compound & space group & case & theory & D(E) averaged from about 0.2 eV below to about 0.2 eV above E_F [states/eV per atom] \\
\hline
WTiSiGe3 & #5 & (100) slab, 8.4 Å thick film & HSE06 & 0.352 \\